We ran DFT (r2SCAN) on Ga3InZn4La4 in Pm, No. 6 and found that its volumetric mass density is 6.784 g/cc, its mean NN distance is 2.811 Å, its cell parameter a is 7.718 Å, its b-axis length is 4.675 Å, its unit-cell edge length c is 7.741 Å and its angle between the a and c axes of the conventional cell is 90.55 degrees.

We ran BEEF-vdW on Mo2NbSe2Te4 in P3m1, No. 156 and found that its D(E) averaged from about 0.2 eV below to about 0.2 eV above EF is 0.573 states/eV per atom.

When MoVSi3C5 in P3m1, No. 156 is calculated with r²SCAN+rVV10 (remark: doubtful: it includes the strain energy of another functional's geometry), the E_form is -0.05 eV/atom.

When PtAg2I3Br in Amm2, No. 38 is calculated with PET-OMat-S (machine-learned potential), the lowest ω_opt(Γ) (< 0 if imaginary) is -53.71 cm^-1.

We ran DFT (r2SCAN) on Os4Rh5 in I4/mmm and found that its elastic stiffness coefficient c33 is 542.5 GPa, its elastic stiffness coefficient c44 is 250.5 GPa, its ν_VRH is 0.246, its polycrystalline longitudinal sound velocity is 5.973 km/s, its transverse wave speed cT in a polycrystalline solid is 3.465 km/s and its θD from elastic constants is 476.4 K.

When CrPdO4 in Cmmm, No. 65 (120° spin spiral) is calculated with AM05, the magnetic moment is 0.00 μB per atom.

We ran DFT (r2SCAN) on IrMg2Ca in Cmcm, No. 63 ((001)-plane biaxial strain: +1%) and found that its D(E) averaged from about 0.2 eV below to about 0.2 eV above EF is 0.388 states/eV per atom, its total energy per atom referenced to zero strain is 1.235 meV/atom and its average in-plane stress (σxx + σyy)/2 (tensile > 0) is 0.915 GPa.

Experiment gives Fe2C (phase not stated) a density of 7.185 g/cm³ (X-ray). When Fe2C in I4/mcm is calculated with DFT (PBEsol), the volumetric mass density is 8.018 g/cc, the mean NN distance is 2.085 Å, the cell parameter a is 4.775 Å, the unit-cell edge length c is 4.494 Å and the average distance from the Fe site to its 4 nearest neighbors is 2.085 Å.

When HfTe3 in P4/nmm, No. 129 is calculated with DFT (r2SCAN) (remark: doubtful), the D(E) averaged from about 0.2 eV below to about 0.2 eV above EF is 0.615 states/eV per atom.

We ran DFT-LDA on MgSr2S3 in P-3m1, No. 164 and found that its me* is 0.41 m0.

We ran DFT (PBEsol) on PdCoFe in Pnma, No. 62 (remark: without LO-TO splitting) and found that its ω_max(Γ) is 257 cm^-1.

We ran hybrid DFT (HSE06) on Co3Ru2Cu2 in C2/m and found that its magnetic moment is 1.11 μB per atom.

We ran SevenNet-0 (machine-learned potential) on CaPb2S3 in P-3m1 and found that its V/N is 25.9 A^3/atom.

We ran OFR2 on InSn4AuSb4 in P2, No. 3 and found that its D(E) averaged from about 0.2 eV below to about 0.2 eV above EF is 0.497 states/eV per atom.

We ran hybrid DFT (HSE06) on InLi2Gd2 in P4/mbm, No. 127 and found that its E_form is -0.19 eV/atom.

When BiCdRbBr6 in P312, No. 149 (constrained to the CsCdBiBr6 lattice) is calculated with DD-RSH-CAM, the calculated bandgap energy is 5.60 eV.